Computed values

At the r2SCAN+rVV10 level, CsAgZn12Al2 (Amm2, No. 38) shows a V/N of 18.2 A^3/atom.
At the r2SCAN+rVV10 level, Zr4Pb2C3 (P-3m1, No. 164) shows a V/N of 17.2 A^3/atom.
According to r2SCAN, the Ag2W2O7(110) surface (Fd-3m, No. 227) has a surface energy σ of 0.81 J m-2.
At the HSE06 level, Ag2HgSnSe3S (Cm, No. 8) shows a calculated direct band gap of 0.60 eV and a calculated energy gap including spin-orbit interaction of 0.54 eV.
According to r2SCAN, Nb11WSi11B (Amm2) has a formation energy per atom of -0.54 eV atom⁻¹.
At the r2SCAN level, HfWC2 (P63/mmc) shows a modulus of rigidity of 227 GPa and a Young's modulus E of 549 GPa.
At the r2SCAN level, Ni3SnGe (P-6m2, No. 187) shows a modulus of rigidity of 64 GPa and a Young's modulus E of 170 GPa.
According to r2SCAN, HfGaAl2 (I4/mmm, No. 139) has a bulk modulus B0 of 116 GPa.
According to r2SCAN, Th2Ta4Al7 (R-3m, No. 166) has a bulk modulus B0 of 118 GPa.
At the r2SCAN+rVV10 level, ZrSb2 (P4/nmm, No. 129) shows a magnetic moment of 0.00 Bohr magnetons per atom.
At the HSE06 level, Ba4Al6O12Te (I-43m) shows a calculated direct band gap of 3.73 eV.
According to r2SCAN, the Sc2Au2B3(0001) surface (P-3m1, No. 164) has a surface energy σ of 0.94 J m-2.
At the HSE06 level, CaMgTe2 (I-42d, No. 122) shows a calculated energy band gap of 3.56 eV.
At the r2SCAN level, CsPd15S2 (P-3, No. 147) shows a formation energy per atom of -0.16 eV atom⁻¹.
At the r2SCAN level, Y10Pt5Bi (I422, No. 97) shows a bulk modulus B0 of 74 GPa.
According to DD-r2SCANH with spin-orbit coupling, ScIn(BO3)2 (R-3, No. 148) has a calculated energy band gap of 7.48 eV.
According to r2SCAN, FeAs3 (P21/c) has a mass density of 6.63 g/cm^3, a signed distance to the hull of all other phases (positive above) of 44 meV atom⁻¹ and a cohesion energy of 3.38 eV atom⁻¹.
According to r2SCAN, the Si2C3H6(10-11) surface (R-3c, No. 167) has a surface energy σ of 0.91 J m-2.
At the r2SCAN+rVV10 level, Zn3TeO4F4 (P2/m, No. 10) shows a formation energy per atom of -1.96 eV atom⁻¹.
According to PBEsol, the neutral point defect V_{Bi} in Y5CuAgBi (Fmmm, No. 69) (Bi-rich) has a defect formation enthalpy ΔHf of 3.51 eV.
At the r2SCAN+rVV10 level, Ca9Bi2Te6 (Cmc21, No. 36) shows a modulus of rigidity of 21 GPa and a Young's modulus E of 54 GPa.
At the r2SCAN level, Hf8Cu5Pb2 (P42/mnm, No. 136) shows a mass density of 12.56 g/cm^3, a signed distance to the hull of all other phases (positive above) of 292 meV atom⁻¹, a cohesion energy of 4.95 eV atom⁻¹ and a density of states at the Fermi level of 0.99 per eV per atom.
At the r2SCAN level, the point defect Ag_{i} in GdTa3O9 (P21/m, No. 11) (remark: may include the filling of a band) shows a binding energy Eb of one inserted Ag atom of -2.77 eV.
According to r2SCAN, a neutral O vacancy in CaLaGaHfO6 (Pc) (O-rich) has a defect formation enthalpy ΔHf of 6.16 eV.